Simulation summary

The (20-1) surface of Cu2ZnSnTe2Se2 (space group P1) was studied in r2SCAN (remark: may be polar), where its surface energy per unit area equals 0.42 J/m2.
Lu$_{12}$Y$_{11}$MoO$_{26}$(O$_2$)$_{11}$ (space group Cm) was studied in HSEsol (remark: the magnetic order is undecided), where its largest atom-resolved magnetic moment equals 0.41 μ_B and its saturation magnetization equals 0.01 T.
Within HSE06+MBD-FI (on r2SCAN+D4's structures), Ge$_4$Se$_9$ (space group Pca2$_1$) (scheme: MBD-FI, parts: layers) is found to have an E$_{exf}$ (HSE06+MBD-FI) of 9.0 meV/Å^2.
Within r2SCAN+rVV10, Gd$_3$CuO$_6$ (space group Ia-3) is found to have a largest atom-resolved magnetic moment of 6.82 μ_B, a saturation magnetization of 1.57 T and an energy of the lowest non-ferromagnetic order relative to the ferromagnetic state of -29 meV per magnetic atom.